Simulation summary

When a t-Hf<sub>0.5</sub>Zr<sub>0.5</sub>O<sub>2</sub> (101) slab in vacuum (P42/nmc, 6 cation layers) (orientation referred to a 3.6 × 3.6 × 5.2 Å cell, alternate Hf and Zr planes, clean slab, 2 Ga replacing Hf and 1 O vacancy per 45 Å² lateral cell, dopants at the surface cation layer) is calculated with r2SCAN on r2SCAN+rVV10 geometries (remark: the same calculation in r2SCAN+rVV10 missed its lab check; the doped film is only metastable; the doped film is only metastable with the dopants in the middle), the Ga segregation energy relative to the film centre, negative when favourable is -0.679 eV per Ga.
When a t-ZrO<sub>2</sub> (101) slab in vacuum (P42/nmc, 6 cation layers) (Miller indices based on a 3.6 × 3.6 × 5.2 Å unit cell, unpassivated, 2 Ga_Zr + 1 V_O per 45 Å² cell, Ga in the first subsurface cation layer) is calculated with r2SCAN on r2SCAN+rVV10 geometries (remark: the same calculation in r2SCAN+rVV10 missed its lab check; the doped film is only metastable with the dopants in the middle), the Ga segregation energy relative to the film centre, negative when favourable is -0.404 eV per Ga.